First-principles data

crystal	space group	system	functional	result
tetragonal TiGaAl2 (112) surface	#139	-	r2SCAN	r²SCAN ΔE_ads(F) -1.818 eV
LiSr15Cu8Ir8O48	P1	-	r2SCAN+U	site magnetic moment (max.) 1.09 μB; volume magnetization μ_0M 0.00 T; spin polarization ratio at the Fermi energy (absolute value) 7 %; energy of the lowest non-ferromagnetic order relative to the ferromagnetic state -36 meV per magnetic atom
V5Mo4Al	P4/mmm	-	r2SCAN+rVV10	bulk modulus 204 GPa
tetragonal Y5Al2Sn	#140	-	r2SCAN+rVV10	bulk modulus 59 GPa
CsCdP	P4/nmm	-	HSE06	calculated VBM–CBM gap 1.09 eV
monoclinic Hg2CdTe3	#9	N interstitial	the study of a defect (r2SCAN+rVV10, against HSE06's band edges)	E_f(defect) at E_F = (E_V + E_C)/2 for the most favorable chemical potentials 4.52 eV; midgap interstitial formation energy E_form relative to the elemental phase 3.49 eV
monoclinic Ag8In3 (31-2) surface	#12	-	r2SCAN	electron work function 4.47 eV
monoclinic InSn2S4	#11	-	r2SCAN+rVV10	formation enthalpy -0.57 eV per atom